DFT results

At the DFT-HSE06 level, a slab cut parallel to the (001) plane of intermetallic ZrTi3Nb3 (≈15-Å-thick layer, indices in the ordered crystal's lattice basis) shows a near-Fermi-level density of states (DOS, window half-width ≈ 0.2 eV) of 1.016 states/eV per atom.